MgCdGe2As4 (I-4), for T = 300 K
functional: r2SCAN+rVV10
third-order force as a percentage of the second-order force for classical thermal displacements: 18
percentage of the inverse lifetime of heat-carrying phonons due to four-phonon collisions: 12
percent of lattice heat conduction due to interband phonon tunneling: 1